Simulation summary

r2SCAN+rVV10 predicts that Zr4RuRh3 (space group Amm2) (remark: doubtful: the cell and its end members may not have kept one structure) has an energy of mixing from ZrRh and ZrRu in the Cmcm structure of -29.44 meV/atom.